Simulation summary

We ran r2SCAN-D4//ωB97X-D3(BJ) on gaseous GeCl3(acac) (name: (acetylacetonato)trichlorogermane) (remark: not checked against measurements) and found that its ionization energy without geometry relaxation is 9.18 eV, its adiabatic ionization energy (rearranged cation) is 8.84 eV, its vertical electron affinity is 0.97 eV, its adiabatic EA is 1.58 eV and its vertical detachment energy (VDE) of the anion is 1.97 eV. We ran rev-vdW-DF2//r2SCAN+rVV10 on the reaction Hf* + 4 F* + pyridine(g) → HfF4(py)(g) (py = pyridine) at the added Hf atom (originally bonded to 6 F) on (100) HfF4 with one additional HfF4 unit (1.52 nm² cell) (remark: not checked against measurements) and found that its energy of the overall reaction per atom removed is 0.33 eV. When an O atom (bonded to 1 In, 1 Ga and 1 Zn; 2.84 Å from the defect) at an O vacancy holding one H (charge +1; as H on metal; the missing O was bonded to 2 In, 1 Ga and 1 Zn; nearest metals In at 2.0 Å, Zn at 2.1 Å, Ga at 2.2 Å, In at 2.8 Å and Zn at 3.2 Å) in amorphous-phase InGaZnO4 is calculated with r2SCAN (remark: not checked against measurements; a learned potential made the glass; without the cell's charged background, about 0.2 eV higher per unit of positive charge; with the core hole its sign may differ), the initial-state O 1s core-level binding energy shift relative to the O average in the defect-free film is -0.17 eV and the initial-state O 1s core-level binding energy shift relative to the same atom in the defect-free structure is 0.08 eV. We ran r2SCAN on a Pt-on-Si substitution in beta-Si3N4 [P63/m] and found that its platinum Bader net charge at a total defect charge of +2 is 1.32 e, its platinum Bader net charge at a total defect charge of +1 is 1.22 e, its platinum Bader net charge at a total defect charge of -3 is 0.04 e and its platinum Bader net charge at a total defect charge of -4 is -0.44 e. We ran PBEsol on polar orthorhombic (Pca21) ZrO2 with Be on 3.12% of the cation sites and compensating vacancies on 1.56% of the O sites ((001) film at 0% biaxial strain, one quasi-random Zr31BeO63 cell, single domain, axis 1 the long one and 3 along the polarization as counted from fluorite) (remark: not checked against measurements) and found that its d33,eff of a clamped film along the film normal is -5.95 pm/V. When Zn5 cluster adsorbed on monolayer WSe2 (unreacted with the surface) is calculated with r2SCAN+rVV10 (remark: this method missed its lab check; a larger cell may hold a lower, longer shape), the energy of the heaped or upright form less the flat-lying form is -0.01 eV. We ran rev-vdW-DF2//r2SCAN+rVV10 on the reaction Mo(CO)6 → Mo(CO)5* + CO* at a full inhibitor layer of N,N-dimethylaniline (bound by PhNMe2 → C8H10N* + ½ H2; 2.0 per nm²), less one molecule per cell, on bare W(110) (1.48 nm² cell) (remark: not checked against measurements; from a constrained structure, not a true saddle; other bonds change too) and found that its apparent barrier (transition state vs. separated reactants) is -4.71 eV and its inhibitor-induced shift in transition-state energy (inhibited minus uninhibited surface, each at its best site) is 0.14 eV. We ran ωB97M-V//r2SCAN+rVV10 on the reaction Sn-O-H* + Hf(NMe2)4 → Sn-O-Hf(NMe2)3* + HNMe2 (next cycle's ligand exchange; following O-H* + SnCl4 → O-SnCl3* + HCl and then O-SnCl3* + H2O → O-SnCl2(OH)* + HCl and then O-SnCl2(OH)* + H2O → O-SnCl(OH)2* + HCl and then O-SnCl(OH)2* + H2O → O-Sn(OH)3* + HCl; the grafted Sn is bonded to one O and one OH of the surface) on hydroxylated α-cristobalite SiO2(101) with 4.9 single silanols per nm² (1.63 nm² cell) (remark: not checked against measurements; other bonds change too) and found that its reaction energy from separated reactants to separated products is -1.65 eV, its reaction energy excluding product desorption (separated reactants to adsorbed products) is -3.32 eV and its E_des of the gaseous product is 1.66 eV. We ran rev-vdW-DF2 on an acac adlayer on Al/Rh-terminated RhAl(110) (1.01 nm² cell, acac: acetylacetonate) and found that its work function at a coverage of 4.0 per nm² is 3.17 eV and its average net Bader charge on each adsorbate at 4.0 nm^-2 is -0.97 e. When a Ta interstitial defect in 3R-InSe is calculated with DD-RSH-CAM, the shortest Ta–Se bond length, q = +3 is 2.67 Å, the shortest Ta–Se bond length, q = +2 is 2.70 Å, the shortest Ta–Se bond length, q = 0 is 2.61 Å and the shortest Ta–Se bond length, q = -1 is 2.54 Å. When the gas-phase reaction SiF4 + H2O → SiF3(OH) + HF is calculated with ωB97M-V//PBE0-D3(BJ) (remark: not checked against measurements; the barrier from the reactants' complex may be much higher), the enthalpy of activation, ΔH‡, at T = 298 K for a single step, with separated reactants as the zero of enthalpy is 92.6 kJ/mol, the single-step Gibbs energy of the transition state relative to separated reactants at 298 K and 1 bar is 133 kJ/mol, the single-step Gibbs energy of the transition state relative to separated reactants at 500 K and 1 bar is 160 kJ/mol and the single-step Gibbs energy of the transition state relative to separated reactants at 700 K and 1 bar is 188 kJ/mol. When the reaction SbH3(g) → SbH2* + H* (dissociative adsorption) at neighbouring atoms of two dimers in one row (bare Si and bare Si) on 2×1-reconstructed clean Si(001) (2.36 nm² cell) is calculated with r2SCAN+rVV10 (remark: not checked against measurements), the E_ads of the unreacted molecule (negative = bound) is -0.66 eV.